r2SCAN+U gives monoclinic MnTcO4F (C2/m, #12) an average net Bader charge per Mn atom of 1.70 e, an average net Bader charge per Tc atom of 2.62 e, an average net Bader charge per O atom of -0.88 e and an average net Bader charge per F atom of -0.79 e.
r2SCAN meta-GGA gives Sr10N5BrCl4 (R-3m) an average net Bader charge per Sr atom of 1.44 e, an average net Bader charge per N atom of -2.01 e, an average net Bader charge per Br atom of -0.84 e and an average net Bader charge per Cl atom of -0.87 e.
r2SCAN meta-GGA predicts that trigonal Ca2Mg12Ga7 (P-3, #147) has an average net Bader charge per Ca atom of 1.33 e, an average net Bader charge per Mg atom of 1.43 e and an average net Bader charge per Ga atom of -2.82 e.
r2SCAN meta-GGA gives VCoAs (F-43m) an average net Bader charge per V atom of 1.15 e, an average net Bader charge per Co atom of -0.46 e and an average net Bader charge per As atom of -0.68 e.
r2SCAN+rVV10 predicts that triclinic Bi2S6O21 (P-1, #2) has an average net Bader charge per Bi atom of 2.30 e, an average net Bader charge per S atom of 4.01 e and an average net Bader charge per O atom of -1.36 e.
r2SCAN meta-GGA predicts that CuZnAl (Pnma) has an average net Bader charge per Cu atom of -1.07 e, an average net Bader charge per Zn atom of -0.26 e and an average net Bader charge per Al atom of 1.33 e.
r2SCAN meta-GGA gives Hf3WAl8 (R3m) an average net Bader charge per Hf atom of 0.99 e, an average net Bader charge per W atom of -0.97 e and an average net Bader charge per Al atom of -0.25 e.
r2SCAN+rVV10 predicts that tetragonal BaPa2Se5 (I4/mcm, #140) has an average net Bader charge per Ba atom of 1.48 e, an average net Bader charge per Pa atom of 1.99 e and an average net Bader charge per Se atom of -1.09 e.
r2SCAN meta-GGA gives tetragonal CaYAu2 (P4/mmm, #123) an average net Bader charge per Ca atom of 1.39 e, an average net Bader charge per Y atom of 1.75 e and an average net Bader charge per Au atom of -1.57 e.
r2SCAN meta-GGA predicts that trigonal MgRh3Ga2 (P-3m1, #164) has an average net Bader charge per Mg atom of 1.61 e, an average net Bader charge per Rh atom of -0.89 e and an average net Bader charge per Ga atom of 0.53 e.
r2SCAN meta-GGA predicts that Zr2NbPt9 (P4/mmm) has an average net Bader charge per Zr atom of 1.95 e, an average net Bader charge per Nb atom of 1.66 e and an average net Bader charge per Pt atom of -0.62 e.
r2SCAN meta-GGA predicts that tetragonal NiRhIrPd (P4mm, #99) has an average net Bader charge per Ni atom of 0.29 e, an average net Bader charge per Rh atom of 0.07 e, an average net Bader charge per Ir atom of -0.18 e and an average net Bader charge per Pd atom of -0.18 e.